DFT results

| Crystal | Symmetry | Functional | Result |
|---|---|---|---|
| CaNiP2O7 | P-1 | r²SCAN+U | mean spins with what they induce (Ni) 2 μB |
| Cu2Ta3S6 | Cmc21 | r2SCAN | shear modulus 57.6 GPa; Young's modulus 146 GPa; Poisson ratio 0.27; density 7.51 g/cm³; hydrostatic bulk modulus 106 GPa; universal anisotropy index 0.67 |